According to transition-state theory on optB88-vdW//r2SCAN+rVV10 (no better than guessing on published processes), the initial uptake of RuO4 after the inhibitor CF3COOH (100 Pa; a full layer wherever it stays) on TiN(100) (bare) versus OH-terminated a-SiO2 at 4.1 per nm² (precursor gas at 10 Pa) (remark: r2SCAN+rVV10 missed its lab check on sticking probabilities; first steps on ideal surfaces, not a film's selectivity; one patch of a glass that a learned potential made; the limits are for a further step that takes 1 s or no time; the slab has a lower form; this approach missed its lab check on selectivity; uptake on TiN(100) is rough) has a lower limit of log10 of the uptake rate on TiN(100) over that on SiO2 (150 °C) of -16.8 and a upper limit of log10 of the uptake rate on TiN(100) over that on SiO2 (150 °C) of -4.7.